Computed values

Ba2LaCu3O7 (Pmmm), +3% biaxial strain in the (001) plane, other dimensions held
functional: PBEsol
calculated band gap: 0.00 eV

BaCrSb2 (I4/mmm)
functional: CHGNet 0.3.0 (machine-learned potential)
remark: doubtful: it relaxed to a cell whose proportions differ from the given one's by over 8%
volume: 30.4 Å³/atom